Simulation summary

With DFT (r2SCAN), we obtain for HfO$_{2}$ with a crystalline CrTa metal gate, with 7 interfacial O atoms per nm² (remark: a learned potential made the glass; this method failed its lab check) an EWF of 4.372 eV.
Calculations on the ScIr$_{2}$/GaN (0001) interface with DFT (r2SCAN) yield an areal energy density of the interface of 0.96 J/m².